DFT results

- β-silicon nitride, Mg–O complex (Mg_Si–O_N), charge +1, spin 1, on the N site with 3 Si at a mean 1.74 Å, about C1 symmetry, nucleus: N with 2 Si at 1.73 to 1.74 Å and 1 Mg at 2.01 Å, 3.09 Å from the atom with the most spin: PBEsol on HSE06 geometries isotropic ¹⁴N hyperfine coupling a 3.73 MHz, axial ¹⁴N hyperfine coupling b (A∥ = a + 2b) 8.33 MHz, quadrupole coupling eQVzz/h of ¹⁴N 1.42 MHz, net spin on the atom (in its Voronoi cell) 0.360 electrons
- the aqueous equilibrium [GeF5(H2O)]⁻ + F⁻ ⇌ [GeF6]²⁻ + H2O: ωB97M-V/SMD//B3LYP-D4 with no outer waters (remark: this method missed its lab check; the method's mean absolute error on like measurements is 8.1 log units) log10 of the binding constant at 25 °C 16.8, standard Gibbs energy of reaction at 25 °C -95.7 kJ/mol
- single Cl atom inserted into amorphous Ta₂N, strongest binding site per cell, averaged across cells: DFT (r2SCAN) (remark: a most stable site has a host atom moved to another place, and a lower one may have been missed; a learned potential made the glass) distance from Cl to the nearest host atom 2.45 Å, coordination number of Cl 5.3
- the aqueous cleavage of the Si-N bond of Si(CH3)(NH2)2-NHSiH3 (a cluster model of SiCN) by H3PO4, 3 further explicit waters, etchant at 1 mol/L, associative path: PBE0-D3(BJ)/SMD//B3LYP-D4 (remark: this method missed its lab check) Gibbs energy of the reactant complex relative to the separated reactants (25 °C) -27.1 kJ/mol, Gibbs energy of the first transition state relative to the separated reactants (Si-O forms, 25 °C) 5.3 kJ/mol, Gibbs energy of the first intermediate relative to the separated reactants (adduct, 25 °C) -35.7 kJ/mol, Gibbs energy of the second transition state relative to the separated reactants (2 H transfers, 25 °C) -33.1 kJ/mol, Gibbs energy of the second intermediate relative to the separated reactants (adduct, 25 °C) -66.8 kJ/mol, Gibbs energy of the third transition state relative to the separated reactants (2 H transfers, 25 °C) -18.0 kJ/mol
- wz-AlN with a cation-site Yb concentration of 25%, unstressed, one Al₃₆Yb₁₂N₄₈ SQS, uniform polarity inversion across the flat-layer hexagonal state: r²SCAN+rVV10 mean travel of the anions relative to the cations 1.115 Å, effective charge of an anion over its travel -3.00 e
- HZO (Pc, monoclinic), Ti substituting for Hf (Ti_Hf), polar orthorhombic phase, Hf and Zr in alternate (001) planes, charge -2, spin 1, about C1 symmetry, nucleus: Zr with 7 O at 2.05 to 2.34 Å, 3.38 Å from the atom with the most spin: DD-PBE0 on HSE06 geometries net spin on the atom (in its Voronoi cell) 0.019 electrons
- a-SiO_x with x = 1.75 (simulation cell: Si₄₀O₇₀), reaction Si-O + NH3 → Si-NH2 + H-O of one molecule with one Si-O bond, site-averaged over 3 representative bonds: PBE0-D3(BJ) on r²SCAN+rVV10 geometries (remark: the same calculation in r2SCAN+rVV10 missed its lab check on reaction energies; the glass is a bond-switching model; at some sites the attacked bond doesn't fully break) reaction energy (from the free gas and the empty glass, negative if favourable) 1.10 eV
- freestanding (0001)-oriented α-Al₂O₃ (corundum structure, R-3c) film 8 cation layers thick, hkl in the 4.8 × 4.8 × 13.0 Å cell setting, O → 2 F substitution at a coverage of 1 per 20 Å² on each surface: r²SCAN+rVV10 (remark: not checked against measurements) surface stress along the cell's 4.75 Å edge (positive if tensile) -1.11 N/m, surface stress perpendicular to the cell's 4.75 Å edge (positive if tensile) -0.22 N/m, magnitude of the shear surface stress along the cell's 4.75 Å edge 0.92 N/m
- reaction Ru(cymene)(tmm)* → Ru(CH2C(CH)CH2)(cymene)* + H* on Ru(0001) precovered with 5.0 H per nm², 1.59 nm² cell, cymene: p-cymene, tmm: trimethylenemethane: r²SCAN+rVV10//rev-vdW-DF2 (remark: the same calculation in rev-vdW-DF2 missed its lab check on clean surfaces' barriers; the search may have missed a lower arrangement of the layer; any barrier to entering the layer is left out) energy of the transition state relative to the gas-phase reactant -1.32 eV
- a 2-atom Ir cluster on Mo(110), unreacted with the surface: DFT-PBEsol (remark: the same calculation in r2SCAN+rVV10 missed its lab check) energy of the heaped or upright form less the flat-lying form 4.59 eV
- a-In-Ga-Zn-O (In:Ga:Zn = 1:1:2) containing an H_i defect, per-site values, averaged: HSE06 + transition-state theory with r²SCAN prefactors (remark: a learned potential made the glass; not checked against measurements; only 11 of 32 sites gave a value; in r2SCAN it would probably ionise first at some sites; a larger cell would probably lower r2SCAN's barrier at most sites) log10 of the lowest-barrier hop's rate per second (charge -1, from H on metal to a hydroxyl, at 100 °C) -2.6, log10 of the lowest-barrier hop's rate per second (charge -1, from H on metal to a hydroxyl, at 250 °C) 1.9, log10 of the lowest-barrier hop's rate per second (charge -1, from H on metal to a hydroxyl, at 400 °C) 4.5
- clean Rh(111) surface, C atom (in C2H5; bonded to 3 H and C; one of 2 alike) of reacted GaEt3 (split into C2H5Ga (on Rh) and 2 × C2H5 (on Rh)), adsorbed at an areal density of 1.01/nm²: r²SCAN ΔSCF on r²SCAN+rVV10 geometries (remark: not checked against measurements; other products may be lower) core-level C 1s binding-energy shift (relative to C bonded to 3 H and C in gaseous GaEt3, after adding the adsorbate-free surface's work function) -0.92 eV, initial-state part of the C 1s shift (relative to C bonded to 3 H and C in gaseous GaEt3, after adding the adsorbate-free surface's work function) 1.58 eV, final-state (screening) part of the C 1s shift (relative to C bonded to 3 H and C in gaseous GaEt3, after adding the adsorbate-free surface's work function) -2.50 eV